DFT results

GLLB-SC gives cubic CsPbBr3 (space group Pm-3m) (+3% biaxial strain in the (111) plane) a calculated E_gap of 2.67 eV. HSEsol gives SnPdTe2S2 (space group P2/m) a calculated E_gap of 0.00 eV. PBE+D3(BJ) predicts that monoclinic NbTe2 (space group C2/m, No. 12) ((001) biaxial strain, ε_∥ = +1.6%, ε_⊥ = 0) has a calculated E_gap of 0.00 eV. Experimentally, unstrained NbTe2 (C2/m) has a band gap of 0 eV (a metal, no gap). PBE gives Mg3Zn3TeS2Se3 (space group P31m) a calculated E_gap of 1.63 eV.